We ran a mean-field microkinetic model on rev-vdW-DF2 (worse than guessing on published processes) on thermal ALD of Ni2Si on Ni-terminated δ-Ni2Si(100) (axes b < a < c) from NiCp(NO), then SiH3Cl (doses: 10 Pa for 2 s then 100 Pa for 10 s, with 5 s purges) (remark: this model missed its lab check; the precursor already loosens a ligand as it lands; the model has no sink for the precursor's carbon, so any that stays limits growth; some by-products' volatility is assumed; saturation is unsure, as dense layers rebuild the surface; no growth of Ni2Si, with solid SiC favoured; that may be false, as this functional puts deposition too far uphill) and found that its net Ni growth per cycle (300 °C) is 0.00 atoms/nm² and its net Si growth per cycle (300 °C) is 0.00 atoms/nm².
We ran r2SCAN+rVV10 on the reaction Hf-N-H* + BCl3 → Hf-N-BCl2* + HCl (next cycle's ligand exchange; following N-H* + HfCl4 → N-HfCl3* + HCl and then N-HfCl3* + NH3 → N-HfCl2(NH2)* + HCl and then N-HfCl2(NH2)* + NH3 → N-HfCl(NH2)2* + HCl and then N-HfCl(NH2)2* + NH3 → N-Hf(NH2)3* + HCl; the grafted Hf is bonded to one N and two NH2 of the surface) on β-Si3N4(0001) with 6.0 NH2 and 6.0 NH per nm² (1.50 nm² cell) (remark: not checked against measurements) and found that its adsorption energy before reaction (negative if bound) is -2.46 eV, its reaction energy (from the separated reactants to the separated products) is -1.68 eV, its reaction energy (from the separated reactants to the adsorbed products, before desorption) is -2.24 eV and its desorption energy of the gaseous product is 0.57 eV.
We ran CCSD(T)//PBE0-D3(BJ) on the gas-phase reaction InEt3 + NH3 → InEt2(NH2) + C2H6 (remark: not checked against measurements) and found that its reaction enthalpy at 298 K is -55.6 kJ/mol.
When the Σ3 (771)//(113) asymmetric [1-10] tilt boundary of a rock-salt TiN bicrystal is calculated with r²SCAN (remark: not checked against measurements), the work of separation to the crystal's plain, relaxed faces is 4.02 J/m² and the work of cleaving the perfect crystal on the boundary's planes is 5.64 J/m².